DFT results

transport of a substitutional Mn atom with an accompanying vacancy on the Ni sublattice along the Σ3 (111)[1-10] symmetric tilt grain boundary of CsCl-prototype NiAl / r²SCAN (remark: not checked against measurements) / segregation energy relative to the same defect in bulk NiAl (negative = favourable): -0.56 eV